{"formula": "SnMgAg2Te4", "sg": "No. 121", "xc": "ensemble Monte Carlo (on r2SCAN's valleys corrected by HSE06)", "electron velocity roll-off from the peak field Ep to 2E_p [%]": 19, "maximum electron drift velocity [10⁷ cm/s]": 0.85, "applied field needed to bring electrons to 90% of their highest drift velocity [kV/cm]": 5.2, "average electron energy at 20 kV/cm [eV]": 0.183, "electron v_avg from x = 0 to 50 nm under an applied field of 20 kV/cm [10⁷ cm/s]": 1.36, "electron drift velocity at 20 kV/cm [10⁷ cm/s]": 0.641}
{"formula": "Fe3YBa2O8", "sg": "No. 123", "xc": "Boltzmann equation in r2SCAN+U", "remark": "without scattering by spins", "ratio of maximum to minimum directional lattice thermal conductivity at 300 K from the Boltzmann transport equation with r2SCAN+U": 2.25, "lattice thermal conductivity along the least conductive direction at 300 K (BTE, r2SCAN+U) [W/m·K]": 2.50, "average lattice thermal conductivity at 300 K (r2SCAN+U) [W/m·K]": 4.57}
{"formula": "ZnHf2Sb3", "sg": "No. 115", "xc": "phonons alone in r2SCAN, at 300 K", "electron MFP at 300 K from r²SCAN [nm]": 4.9}
{"formula": "YWN2", "sg": "Pnma", "case": "(103) surface", "xc": "r2SCAN+rVV10", "surface energy [J m⁻²]": 2.24}